First-principles data

| Compound | Space group | Theory | Volume after relaxation with a machine-learning interatomic potential instead of DFT [Å³/atom] | Energy of formation ΔEf from a machine-learned interatomic potential at the geometry optimized with that potential rather than DFT [eV/atom] | MLP-predicted formation energy with respect to competing phases for a structure relaxed by the MLP only, without DFT [meV atom⁻¹] |
|---|---|---|---|---|---|
| BiCdIn2O6 | R3 | a learned potential, on a structure that the potential relaxed and DFT didn't | 13.33 | -1.454 | 90 |
| rhombohedral Co2Ge3Te3 | R-3, #148 | a learned potential, on a structure that the potential relaxed and DFT didn't | 20.44 | -0.219 | 24 |
| tetragonal Zn2AgTlTe4 | I-42m, #121 | a learned potential, on a structure that the potential relaxed and DFT didn't | 30.74 | -0.342 | 32 |
| cubic NiGeTe | P213, #198 | a learned potential, on a structure that the potential relaxed and DFT didn't | 18.27 | -0.208 | 51 |